Calculated properties

Within DFT (r2SCAN), the anion-plane coherent twin interface on (111) in lead selenide (PbSe) [Fm3̄m] is found to have an excess volume per unit fault area, ΔV/A of 0.157 Å. HfRhGe [P6̄2m] (after r2SCAN structural relaxation) was studied in DFT (r2SCAN), where its average Fermi velocity equals 3.20 ×10⁵ m/s. trimethylgallium adsorbed on clean Cu₂O(111) (intact molecule, surface coverage 0.81 nm^-2) was studied in ωB97M-V//r²SCAN+rVV10 (remark: not checked against measurements; partly dissociated, with a bond stretched by over 18%; at best metastable, as a reacted form is lower in r2SCAN+rVV10), where its adsorption energy (negative if bound) equals -1.88 eV. NH₃ on Si-terminated TiSi(210) (b < c < a setting) was studied in RPBE//rev-vdW-DF2 (remark: the same calculation in rev-vdW-DF2 missed its lab check), where its adsorption energy E_ads (negative = bound) equals -0.77 eV. Sr on Ga's site in zinc-blende GaAs [F-43m] (charge -1, Sr relaxed off the site, no free-carrier scattering, 1e20 defects/cm³) was studied in HSE06 (partly with r²SCAN force constants) + T-matrix and Boltzmann transport (remark: the same calculation in r2SCAN missed its lab check on dopants that give free carriers; from a small supercell, whose images affect the defect strongly), where its mean phonon-defect scattering rate τ⁻¹ at 0.5 THz from the mass perturbation VM alone equals 0.00070 ns⁻¹, its mean phonon-defect scattering rate τ⁻¹ at 1 THz from the mass perturbation VM alone equals 0.014 ns⁻¹, its mean phonon-defect scattering rate τ⁻¹ at 1.5 THz from the mass perturbation VM alone equals 0.12 ns⁻¹, its mean phonon-defect scattering rate τ⁻¹ at 2 THz from the mass perturbation VM alone equals 1.2 ns⁻¹, its mean phonon-defect scattering rate τ⁻¹ at 3 THz from the mass perturbation VM alone equals 2.3 ns⁻¹ and its mean phonon-defect scattering rate τ⁻¹ at 4 THz from the mass perturbation VM alone equals 0.37 ns⁻¹. Within rev-vdW-DF2, a subsurface H interstitial in NiSi(111) (Ni/Si termination) (axes b < a < c, the most weakly bound atom of an adsorbed layer of 10.4 H atoms/nm² (8 per cell), with the others left on the surface, most stable site 2.15 to 4.3 Å deep) is found to have a H vib. freq. (fixed host, min. of 3 modes) of 516 cm-1, a median of the three hydrogen vibration frequencies in the rigid-lattice approximation of 977 cm-1 and a H local vibrational mode (LVM) frequency, highest of three, host frozen of 1077 cm-1. Au adatom on free-standing O-doped 1H-WSe₂ monolayer (one upper-face Se replaced by O) (adatom arriving from the upper side, at its relaxed position, 81-atom periodic layer) was studied in r²SCAN+rVV10, where its energy of the highest occupied state referenced to the atom-side vacuum level equals -5.11 eV and its lowest unoccupied level relative to vacuum on the atom side equals -4.46 eV. dissociative ionization of gaseous SbCl₃(OH₂) into SbCl₂(OH₂) + Cl⁺ + 2 e⁻ by electron impact was studied in B2GP-PLYP-D3(BJ)//ωB97X-D3(BJ) (remark: not checked against measurements), where its minimum energy thermochemically required for the reaction at 0 K equals 16.27 eV. Within hybrid DFT (HSE06), an O vacancy near the nitrided SiO₂/4H-SiC interface (polar faces) (interface 1: nitrided SiO₂/4H-SiC(0001), Si face, depth into amorphous SiO₂: 2.0 Å, site coordination: 2 Si) (remark: one site in one model) is found to have a spin-only total magnetic moment of the supercell, charge state 0 of 0.00 μ_B and a shortest Si-Si distance across the vacancy in charge state 0 of 2.43 Å. Within r²SCAN with HSE06 band edges, a Ta dopant on a Hf site in monoclinic hafnium oxide (remark: spin-orbit coupling matters here, and is left out; less sure for a partly filled d or f shell; the host's gap may be too narrow; this method missed its lab check) is found to have an ε(+/0) − Ev of 4.48 eV, an Ec − ε(+/0) of 1.21 eV, an ε(0/-) − Ev of 4.96 eV and an Ec − ε(0/-) of 0.72 eV. Within r²SCAN with HSE06 band edges, a Mn dopant on a Si site in α-silicon nitride [P31c] (at the 6c position, 4 × N at ⟨d⟩ = 1.74 Å) (remark: this method missed its lab check on levels) is found to have a ZPL for capture of a valence-band hole (initial charge state -2) of 3.71 eV, a relaxation energy for hole capture in charge state -2 of 0.80 eV, a mean phonon energy Eph for capture of a hole by the -2 charge state of 92 meV, a lower-bound estimate of the Huang–Rhys parameter S for hole trapping in charge state -2 of 8.7, a crossing-point barrier for nonradiative multiphonon hole capture by the center in charge state -2 of 2.63 eV and an emission FWHM at 300 K for hole capture in charge state -2 of 0.66 eV. Within r²SCAN + SOC + Boltzmann transport with a constant mean free path, Sc₃PbC [Pm3̄m] (after r2SCAN structural relaxation) (remark: the same calculation in r2SCAN missed its lab check) is found to have a Hall carrier density at 295 K from the absolute value of the average Hall coefficient of 1.45 ×10²² cm⁻³ and a ratio of Hall mobility to mean free path (in nm) at 295 K of 2.12 cm²/Vs. The reaction O-H* + MoO2Cl2 → O-MoO2Cl* + HCl at a full inhibitor layer of butylphosphonic acid (bound by BuPO3H2 + OH* → PC4H10O3* + H2O; 3.4 per nm²) on amorphous SiO₂ surface with an OH density of 4.1 nm⁻² (1.45 nm² supercell) was studied in r²SCAN+rVV10 (remark: not checked against measurements; an unconfirmed saddle; one patch of a glass that a learned potential made; the slab has a lower form), where its ΔETS (vs. separated reactants) equals 1.23 eV and its barrier height measured from the adsorbed state equals 2.10 eV. Within RPBE//rev-vdW-DF2, the splitting of surface-bound SiH into adsorbed hydrogen and silicon atoms on Co(0001) (remark: the saddle is mainly another motion than the bond's breaking) is found to have a transition-state energy relative to the adsorbed reactant of 0.55 eV. an isolated pair of neutral Ni and Ta atoms (lowest electronic state found, relative to the separate atoms) was studied in scalar-relativistic CCSD(T) (remark: not checked against measurements), where its pair interaction energy at an interatomic distance of 0.35 Å equals 7311.9 eV and its pair interaction energy at an interatomic distance of 0.7 Å equals 706.4 eV. SiH3CH3 adsorbed on Si/Ti-terminated Ti5Si3(0001) was studied in detailed balance with unit sticking on RPBE//rev-vdW-DF2 (remark: the same calculation in rev-vdW-DF2 missed its lab check on binding energies; its magnetic state may differ from rev-vdW-DF2's; the program warned about an electronic state), where its log10(kd/s⁻¹) for desorption at 200 °C equals -0.2, its log10(kd/s⁻¹) for desorption at 300 °C equals 2.8 and its log10(kd/s⁻¹) for desorption at 400 °C equals 4.9.